First-principles data

Calculations on NiTaGe (Pnma, #62) (r²SCAN geometry, b < a < c setting) with LAK yield a G/A (ballistic) across (111) of 0.376 ×10¹⁵ S/m².
Calculations on Ru2BaGe2 (Fddd, #70) (r²SCAN geometry, a < b < c setting) with r²SCAN + SOC yield a G/A (ballistic) across (111) of 0.140 ×10¹⁵ S/m².